Crystal, Functional, Remark, Result
monoclinic Ga₂Se₃(010)/antifluorite Mg₂Si(110) junction, r2SCAN+rVV10, -, work of interfacial separation 0.92 J/m2; smallest cross-interface atomic separation 2.41 Å; interface dipole barrier 0.50 eV
F-43m CdS(100) on Fm-3m LaN(100), r2SCAN+rVV10 with HSE06 band edges, -, ΔE_v (film relative to the substrate) -1.26 eV; ΔE_c (film relative to the substrate) 0.20 eV
P6/mmm YGa2(10-11) on Cm ScAl3N4(010) [wurtzite (11-20)], r2SCAN+rVV10, this method failed a lab check: work of separation, work of interfacial separation 1.46 J/m2
cubic CsH(110) grown on trigonal Li₂ZrF₆(10-10), r2SCAN+rVV10 with HSE06 band edges, -, ΔE_v (film relative to the substrate) 5.74 eV; ΔE_c (film relative to the substrate) -0.03 eV